Calculated properties

lone Sn adatom at a square-microfaceted A step on Pd(111) by r2SCAN+rVV10 (remark: this method missed its lab check on barriers; the slab's magnetism may be an artefact) => energy barrier for adatom hops across the upper terrace 0.122 eV, step-edge diffusion barrier (hopping along the step's foot) 0.387 eV, energy barrier for an adatom at the upper step edge to hop down to the lower terrace 0.642 eV, Ehrlich–Schwöbel barrier via hopping (saddle-point energy at the step minus that on the terrace) 0.680 eV, step-descent barrier by exchange, from the upper step edge 0.270 eV, Schwoebel barrier for exchange at the step edge (descent saddle less terrace saddle) 0.307 eV
single Fe adatom at a triangular-microfacet step edge (B step) on the (111) face of Cu by r2SCAN+rVV10 (remark: this method missed its lab check on barriers) => energy barrier for adatom hops across the upper terrace 0.051 eV, step-edge diffusion barrier (hopping along the step's foot) 0.433 eV, energy barrier for an adatom at the upper step edge to hop down to the lower terrace 0.680 eV, Ehrlich–Schwöbel barrier via hopping (saddle-point energy at the step minus that on the terrace) 0.645 eV, step-descent barrier by exchange, from the upper step edge 0.159 eV, Schwoebel barrier for exchange at the step edge (descent saddle less terrace saddle) 0.124 eV
lone Sn adatom at a square-microfaceted A step on Ag(111) by r2SCAN+rVV10 (remark: this method missed its lab check on barriers) => energy barrier for adatom hops across the upper terrace 0.061 eV, step-edge diffusion barrier (hopping along the step's foot) 0.304 eV, energy barrier for an adatom at the upper step edge to hop down to the lower terrace 0.511 eV, Ehrlich–Schwöbel barrier via hopping (saddle-point energy at the step minus that on the terrace) 0.444 eV, step-descent barrier by exchange, from the upper step edge 0.028 eV, Schwoebel barrier for exchange at the step edge (descent saddle less terrace saddle) -0.040 eV